First-principles data

gaseous CrO2(NEtMe)2, name: bis(ethylmethylamido)dioxochromium by B2GP-PLYP-D3(BJ)//ωB97X-D3(BJ) (remark: not checked against measurements; the double hybrid and the other functionals disagree) -> vertical ionization energy 10.22 eV, adiabatic ionization energy 9.57 eV, vertical electron affinity -0.37 eV, adiabatic electron affinity 0.64 eV
Sr adatom on free-standing graphene with a F-passivated six-atom pore (one ring missing), one F on each of the 6 rim atoms by RPBE on r²SCAN+rVV10 geometries (remark: the same calculation in r2SCAN+rVV10 missed its lab check; a lower state that displaces an atom of the sheet isn't counted) -> binding energy (at its deepest site, against the free atom, positive if bound) 0.54 eV, energy relative to an adatom on the pristine sheet (at its deepest site) -0.18 eV
disilicon dinitride oxide (Cmc21, no. 36), O-on-N antisite defect, total magnetic moment 0 μB for q = -1 and 1 μB for q = -2, metastable configuration at q = -2 by HSE (remark: one charge is never the lowest (negative U); one charge would lose its carrier to a band; such barriers missed their lab check, and real ones can be far lower) -> classical capture barrier from the configuration-coordinate curves (electron capture at charge -1) 0.46 eV
hydroxylated alpha-Al2O3 (0001) surface with 15.3 bridging OH groups per square nanometre, reaction O-H* + SiMe3(OEt) → O-SiMe3* + EtOH (first ligand exchange), surface cell area 1.37 nm² by ωB97M-V//r²SCAN+rVV10 (remark: r2SCAN+rVV10 missed its lab check on barriers; the path ends above the lowest product, and the step's own rise may be far lower) -> overall barrier (largest rise from any state to a later one, desorption included) 2.37 eV
vitreous Al2SiO5, reaction Si-O + HCl → Si-Cl + H-O of one molecule with one Si-O bond, 1.57 Å Si–O bond, the one site taken for a low TS, attacked Si neighbours 4 O, leaving O neighbours 1 Si and 1 Al, 134° to the bond, IS with the molecule adjacent by r²SCAN+rVV10 (remark: a learned potential made the glass; other bonds change too) -> Bader charge of the attacked Si 3.25 e, Bader charge of the leaving O -1.58 e, Bader charge of the molecule's Cl -0.51 e, Bader charge of the transferred H 0.46 e
reaction Zr(CH2)(CH3)Cp2* → Zr(CH3)Cp2* + CH2* on Si-terminated ZrSi2(021) (axes c < a < b) by r²SCAN+rVV10//rev-vdW-DF2 (remark: this method puts whole depositions too far uphill) -> reaction energy (each species adsorbed separately) -0.07 eV
rock-salt ZrN (Fm-3m), Nb on Zr's site by r²SCAN (remark: not checked against measurements) -> relaxation volume -2.6 Å³, slope of the formation energy with tensile biaxial strain in the (001) plane 68 meV/%, slope of the formation energy with tensile strain under uniaxial stress along [100] 28 meV/%
unsupported (101) nanosheet comprising 6 cationic layers of orthorhombic Pca21-Hf0.5Zr0.5O2, polar axis along c, alternating Hf and Zr planes, clean surfaces by HSE06 on r²SCAN+rVV10 geometries (remark: not checked against measurements; it may have no barrier to the lower form; only metastable) -> vacuum level at the polarization's positive face minus that at its negative face -0.98 eV
Mo48Si12N40 in amorphous form, liquid-quenched, without atomic vibrations by PBEsol + Kubo-Greenwood (remark: the same calculation in r2SCAN missed its lab check on glasses; quenched so fast that a real film may be bonded otherwise; a learned potential made the glass) -> residual resistivity 231 μΩ cm
Ru(0001) (clean), band of the Ru-O stretch of O bonded to C and Ru (2 modes per cell) at the reacting site after the step Cu(acac)2 → Cu(acac)* + acac*, 1.0 nm² supercell by r²SCAN+rVV10 (remark: such values missed their lab check in r2SCAN+rVV10; the product may have lower forms) -> harmonic wavenumber (intensity-weighted mean) 335 cm-1, harmonic wavenumber with D in place of H 315 cm-1
clean rutile SnO2(110), ordered monolayer of the sulfonic acid C18H38O3S (R-SO3H → RSO3* + H*, R = octadecyl, H* on a surface anion) by r²SCAN+rVV10 on rev-vdW-DF2 geometries (remark: not checked against measurements; sensitive to the slab's thickness; a small difference, which magnifies errors; at one density or more, not every molecule is bonded to the surface) -> reaction energy per added molecule (on going from 3.11 to 4.66 per nm², negative if favourable) -2.7 eV
Br–Si(100)(2×1) with one Si–Br bond per dimer atom, C atom (in CH3; bonded to 3 H, and to Si of the surface) of reacted InMe3 (split into C2H6BrIn (with Br from the slab, with no bond to the surface) and CH3 (on Si)), at a coverage of 0.85/nm² by PBEsol ΔSCF on r²SCAN+rVV10 geometries (remark: not checked against measurements; other products may be lower) -> core-level C 1s binding-energy shift (relative to C bonded to 3 H and In in gaseous InMe3) -0.96 eV
m-zirconia, complex formed by substitutional Mg on the Zr site and substitutional F on the O site, charge 0, spin 1/2, on the O site with 3 Zr at a mean 2.09 Å, about C1 symmetry, nucleus: F with 1 Mg at 2.06 Å and 2 Zr at 2.16 to 2.26 Å, part of the defect, 2.74 Å from the atom with the most spin by DD-PBE0 on HSE06 geometries (remark: this charge is never the stable one) -> isotropic ¹⁹F hyperfine coupling a 4.01 MHz, axial ¹⁹F hyperfine coupling b (A∥ = a + 2b) 6.68 MHz, net spin on the atom (in its Voronoi cell) 0.002 electrons
substitutional Pd at a site 1.4 Å below the Mo(100) surface by rev-vdW-DF2 (remark: this method missed its lab check on pure metals) -> substitution energy (Pd taken from solid Pd, Mo returned to solid Mo) 0.63 eV, segregation energy (from the like site 4.6 Å deep, negative if this site is favored) -0.14 eV
4H-silicon carbide, complex formed by a vacant C site and substitutional Ga on the Si site, 4H polytype, charge 0, spin 1/2, on the hexagonal site of Si and the quasi-cubic site of C, about Cs symmetry, nucleus: Si with 3 C at 1.87 to 1.91 Å, 3.19 Å from the atom with the most spin, mean of 2 alike by PBEsol on HSE06 geometries (remark: the isotropic part lacks core polarization) -> isotropic ²⁹Si hyperfine coupling a -88.2 MHz, axial ²⁹Si hyperfine coupling b (A∥ = a + 2b) -8.25 MHz
amorphous-phase InGaZnO4, O atom (bonded to 1 In, 1 Ga and 1 Zn; 3.17 Å from the defect) at interstitial H (charge +1; as a hydroxyl; nearest metals Ga at 2.6 Å, In at 2.7 Å, In at 2.7 Å, Ga at 3.0 Å and Zn at 3.4 Å) by r²SCAN (remark: such values missed their lab check; a learned potential made the glass; includes a lasting rearrangement of the glass) -> quadrupole coupling C_Q of ¹⁷O 4.07 MHz, field-gradient asymmetry η 0.19
amorphous 4:2:3 indium-gallium-zinc oxide, H atom (neighbours Ga at 1.52 Å (which has 3 O); nearest O at 2.15 and 2.50 Å) at an O vacancy with one H 2.2 Å away (charge -1; as H on metal; the missing O was bonded to 2 In and 2 Ga; the metals nearest to the vacant site are In at 1.5 Å, Zn at 1.7 Å, In at 2.3 Å, Ga at 2.8 Å and Ga at 3.7 Å) by r²SCAN (remark: such values missed their lab check, which had only other elements; a learned potential made the glass; metals trap two of the electrons, and in HSE06 such forms are almost never as stable as charge +1) -> quadrupole coupling C_Q of ²H 0.087 MHz, field-gradient asymmetry η 0.01
amorphous 1:4:1 indium-gallium-zinc oxide, Zn atom (bonded to 4 O; 2.57 Å from the defect) at interstitial H (charge -1; as a hydroxyl; nearest metals Ga at 2.4 Å, In at 2.4 Å, Ga at 2.5 Å, Zn at 2.6 Å and Ga at 2.7 Å) by r²SCAN (remark: such values missed their lab check; a learned potential made the glass; metals trap two of the electrons, and in HSE06 such forms are almost never as stable as charge +1) -> quadrupole coupling C_Q of ⁶⁷Zn -16.0 MHz, field-gradient asymmetry η 0.42
InAs (F-43m) at a substitutional Ga doping level of 2.8×10²⁰ cm⁻³ (In-site dopant fraction x = 1.56%), ordered doping with neutral centers, lattice parameters constrained to undoped r2SCAN+rVV10 values, excluding spin-orbit coupling by LAK on r²SCAN geometries (remark: not checked against measurements) -> dopant scattering potential for electrons (rms matrix element times cell volume, between states 0.45 Å⁻¹ apart and 1.25 eV from the band edge) 68 eV Å³
the reactant complex of the gas-phase oxidative addition Ru(CO)3 + HBr → RuHBr(CO)3, singlet by ωB97M-V//ωB97X-D3(BJ) (remark: not checked against measurements) -> enthalpy at 298 K relative to the separated reactants -72.2 kJ/mol
2H-MoTe2:W (P63/mmc, [W] = 5.4×10²⁰ cm⁻³, 4.17% of Mo sites), layered bulk, neutral dopants in a periodic supercell, undoped r2SCAN+rVV10 lattice parameters, without SOC by r²SCAN on r²SCAN+rVV10 geometries (remark: not checked against measurements) -> band velocity relative to the undoped band's (corrected for the array's band folding, conduction band, at the level that one electron per dopant would reach) 1, spectral weight kept by the unfolded band (conduction band, at the level that one electron per dopant would reach) 99 %, share of the band on W (conduction band, at the level that one electron per dopant would reach) 1.7 %, share of the band on the replaced atom before doping (conduction band, at the level that one electron per dopant would reach) 3.1 %
polar orthorhombic (Pca21) Hf0.25Zr0.75O2 with Sr on 3.12% of the cation sites and compensating vacancies on 1.56% of the O sites, stress-free, one quasi-random Zr24Hf7SrO63 cell, uniform polarization reversal with the polar and spacer layers swapping roles by HSE06 on r²SCAN+rVV10 geometries -> calculated band gap (at the transition state) 5.3 eV
an O vacancy in amorphous In-Sb oxide (In:Sb = 5:1) by HSE06 (relaxed in HSE06) (remark: a learned potential made the glass; not checked against measurements; the RPA puts such levels lower in energy; some of its traps are shallow in r2SCAN, and may ionise in a larger cell; leaves out sites that trap nothing; at some sites another trap is over 1 eV lower) -> standard deviation over sites of the transition level (+2/0) 0.31 eV, standard deviation over sites of the transition level (+2/0, after any downhill hop at each charge) 0.31 eV, standard deviation over sites of the transition level (+2/0, with both charges kept at one site) 0.22 eV
Si0.5Ge0.5(100)-(2×1), with one H on each dimer atom, after adsorbing 2.4 HCl per nm², reaction HCl(g) → HCl(surface, split or whole), 1.23 nm² cell by rev-vdW-DF2//r²SCAN+rVV10 (remark: r2SCAN+rVV10 missed its lab check on metals; a rebuilt layer, which a real surface needn't reach; one random arrangement of the alloy) -> mean reaction energy (from zero up to this coverage) -0.90 eV, mean reaction energy (from 1.6 per nm² up to this coverage) -0.90 eV